DFT (r2SCAN) gives a neutral P-site vacancy (next to 3 Ru and 6 Y) in hexagonal YRuP (P$\bar{6}$2m, no. 189) (vs. pure elements, 27 atoms/cell) an E$_f$ of 4.5 eV.
vdW-DF-C09 predicts that Mg3ZnGe2O8 (R-3m) has a conduction-band effective mass of 0.28 m0.
DFT (PBEsol) predicts that a neutral As-site vacancy (site 1 of 4) in orthorhombic In$_2$GaAs$_2$Sb (Pmm2, no. 25) (vs. pure elements, 24 atoms/cell) has an E$_f$ of 2.2 eV.
DFT (PBEsol) predicts that vanadium replacing Ti (site 2 of 2) in tetragonal Zr$_2$Ti$_4$CrN$_7$ (I4/mmm, no. 139) (12.5% V doping) (remark: not the ground state) has a length of lattice vector a of 3.058 angstrom, a c of 29.96 angstrom, an average of the 6 shortest interatomic distances from the doping site of 2.156 angstrom and a volumetric strain based on volume per atom of -0.503 %.
DFT (r2SCAN) gives trigonal RbScGeBr$_6$ (P312, no. 149) (remark: doubtful) a conduction-band effective mass of 7.96 m0.
hybrid DFT (HSE06) predicts that S replacing O in rhombohedral LaAlB$_2$O$_6$ (R$\bar{3}$, no. 148) (16.7% S doping) has a calculated largest eigenvalue gap in the neighborhood of the Fermi level of 5.289 eV and a calculated highest occupied to lowest unoccupied eigenvalue gap of 5.289 eV.
As measured, undoped AlN (zinc blende, F-43m) has a band gap of 5.34 eV (indirect). DFT (r2SCAN) gives Mn replacing Al in zinc-blende aluminum nitride (1 in every 27 substituted) a calculated largest eigenvalue gap in the neighborhood of the Fermi level of 1.832 eV and a calculated highest occupied to lowest unoccupied eigenvalue gap of 0.000 eV.
r2SCAN+rVV10 predicts that a neutral H interstitial in YScAs2O8 (I-4m2) (36-atom cell, from the pure elements) has an E$_f$ of 1.3 eV.
DFT (r2SCAN) predicts that the (10-10) surface of Zr6VGa2 (P-62m) (13.0 Å film) has a near-Fermi-level density of states (DOS, window half-width ≈ 0.2 eV) of 0.938 states/eV per atom.
DFT (r2SCAN) predicts that a neutral Zn-on-Mg antisite (12-fold site) in Mg2ScZn (P4mm) (32-atom cell, from the pure elements) has an E$_f$ of -0.1 eV.
DFT (r2SCAN) gives the monoclinic Au$_5$Cu$_4$Ga$_2$(0 0 1) surface (C2/m, no. 12) (9.6 Å slab) a near-Fermi-level density of states (DOS, window half-width ≈ 0.2 eV) of 0.327 states/eV per atom.
r2SCAN+D3(BJ) gives a neutral Te vacancy (next to 3 Sb) in BiSb2Te3 (P-3m1) (48-atom cell, from the pure elements) an E$_f$ of 1.9 eV.
hybrid DFT (HSE06) predicts that Ga substituting for In in Zr3InC (Cmcm) (1 in 6) has a ΔE$_{sub}$ of -0.4 eV.
HISS gives Cu substituting for Sn in Ti3Sn (Pm-3m) (1 in 8) a near-Fermi-level density of states (DOS, window half-width ≈ 0.4 eV) of 0.819 states/eV per atom.
SevenNet-l3i5 (machine-learned potential) predicts that BeAg2SiTe4 (I-4) has an enthalpy of formation of -0.2 eV per atom.
r2SCAN+SOC gives tetragonal YTiNbIr$_2$ (I$\bar{4}$m2, no. 119) a volume per atom of 20 Å³/atom.